{"formula": "Σ77 (645)[11-2] symmetric tilt grain boundary in fcc Ir", "xc": "RPBE", "remark": "not checked against measurements", "W_sep [J m⁻²]": 3.26}